Calculated properties

## zircon-type hafnium(IV) silicate, P substituting for Si (P$_{Si}$), charge 0, spin 1/2, about C2 symmetry, nucleus: Hf with 8 O at 2.11 to 2.30 Å, 3.01 Å from the atom with the most spin, mean of 2 alike
HSE06 results
remark: this charge is never the stable one; the isotropic part lacks core polarization
Hf-177 isotropic HFCC: -3.48 MHz
¹⁷⁷Hf anisotropic hyperfine parameter b (A∥ = a + 2b): 0.45 MHz

## one extra H2O molecule (intact or dissociated into two OH groups) in amorphous In-Ga-Zn-O (In:Ga:Zn = 10:1:1), Fermi level at the conduction band minimum, against water vapour
DD-PBE0 results
remark: a learned potential made the glass; not checked against measurements, and a related check on crystals missed; without dispersion
standard deviation over sites beside voids of the formation energy (charge 0, as two hydroxyls): 0.19 eV
standard deviation over sites beside voids of the formation energy (charge 0, as a whole molecule): 0.40 eV

## amorphous 3:1:1 indium-gallium-zinc oxide, In atom (bonded to 5 O; to 6 O without the defect; 2.94 Å from the defect) at interstitial H (charge -1; as H on metal; nearest metals In at 1.8 Å, Zn at 1.9 Å, Ga at 2.7 Å, In at 2.9 Å and In at 3.3 Å)
LAK on r²SCAN geometries results
remark: such values missed their lab check, which had only other elements; a learned potential made the glass; usually not the lowest form at this charge
¹¹⁵In C_Q: 192 MHz

## a shorted capacitor of polar (Pca21) Hf0.5Zr0.5O2 (001) between Ta-ended TaN(111) electrodes, 4 cation planes thick, ordered alloy, rock-salt TaN strained to fit the film, abrupt single-domain model, polarization counted from cubic fluorite, at the interface that the polarization points toward
r²SCAN+rVV10 results
remark: not checked against measurements; an electrode reconstructed
interface distance d from the film's terminal cations to the electrode's first atomic layer: 2.52 Å
rumpling of the electrode's first atomic plane: 0.41 Å
areal Bader charge density of the nearer half of the electrode: 1.30 e/nm²
average net charge on the film's outermost oxygen atoms from Bader analysis: -1.32 e
furthest extent of the film's oxygen beyond its last cation layer towards the electrode: 0.98 Å

## W((CH3)3CN)2(N(CH3)2)2 adsorbed on Si-terminated tetragonal WSi2(112)
rev-vdW-DF2 results
remark: this method missed its lab check on binding energies
harmonic ΔG$_{ads}$ at 200 °C, 10 Pa: -0.80 eV
harmonic ΔG$_{ads}$ at 300 °C, 10 Pa: -0.41 eV
harmonic ΔG$_{ads}$ at 400 °C, 10 Pa: -0.02 eV

## amorphous 1:3:2 indium-gallium-zinc oxide, O atom (neighbours Ga at 1.84 Å (which has 4 O), Ga at 1.84 Å (3 O), Zn at 2.09 Å (5 O); 2.59 Å from the defect) at an O vacancy (charge +1; the missing O was bonded to 1 In, 1 Ga and 2 Zn; nearest metals Ga at 1.6 Å, Zn at 1.8 Å, In at 2.6 Å, Zn at 2.8 Å and Ga at 3.4 Å)
HSE06 on r²SCAN geometries results
remark: not checked against measurements; a learned potential made the glass; this form is never the stable one in HSE06
isotropic component of the ¹⁷O hyperfine tensor: -31.8 MHz
¹⁷O HFC tensor principal value of least magnitude: -19.7 MHz
principal value of A(¹⁷O) with the second-largest magnitude: -20.2 MHz
oxygen-17 principal hyperfine parameter A of largest magnitude: -55.4 MHz

## aqueous [In(SO$_4$)(H$_2$O)$_5$]⁺ ion, octahedral, singlet, ligand bound by 1 sulfuryl O; ligand, in any protonation state: sulfate
ωB97M-V/SMD//B3LYP-D4 with 12 explicit outer waters results
sum of IAO charges on the outer-shell water molecules: 0.55 e

## SbSnTi (#70), r2SCAN-optimized geometry with lattice parameters a < b < c
r²SCAN + Boltzmann transport with a constant mean free path results
remark: not checked against measurements
orbital magnetoresistance with the field perpendicular to the current (three-axis average, field × mean free path = 100 T nm): 2.1 %
orbital magnetoresistance with the field perpendicular to the current (three-axis average, field × mean free path = 1000 T nm): 50 %
longitudinal orbital MR ratio [ρ(B) − ρ(0)]/ρ(0) at Bℓ = 100 T nm, three-axis mean: 0.93 %
longitudinal orbital MR ratio [ρ(B) − ρ(0)]/ρ(0) at Bℓ = 1000 T nm, three-axis mean: 18 %

## the gas-phase reaction [LiEt]2 → 2 LiEt
ωB97M(2)//PBE0-D3(BJ) results
ΔH_298K of dissociation: 187.7 kJ mol⁻¹

## gas-phase reaction MoO2(NEt2)2 → MoO2(NEt2) + NEt2
ωB97M(2)//PBE0-D3(BJ) results
remark: not checked against measurements
BDE at 298 K: 333.1 kJ mol⁻¹

## free-standing ZrO$_2$ slab (parent phase: polar orthorhombic Pca21, orientation: (011), cation layers: 5), uncapped clean surfaces, c-axis polar
one-shot HSE06 on r²SCAN+rVV10 orbitals and geometries results
remark: not checked against measurements; includes the effect of the field from its faces' net charge; it may have no barrier to the lower form; only metastable
surface excess energy per unit area relative to the parent crystal, averaged over both sides: 1.599 J/m^2
ΔE vs. bulk monoclinic (P21/c): 817.6 meV per cation

## Al (Fm-3m), under a constant hydrostatic pressure of 4 GPa, in tension along [100], other stresses relaxed, stress and strain counted from the hydrostatic state
r2SCAN results
remark: past the first instability in r2SCAN
true stress at 20% elongation: 16.1 GPa
true stress at 22.5% elongation: 17.3 GPa
true stress at 25% elongation: 18.2 GPa
true stress at 27.5% elongation: 18.8 GPa
true stress at 30% elongation: 19.2 GPa
true stress at 32.5% elongation: 19.3 GPa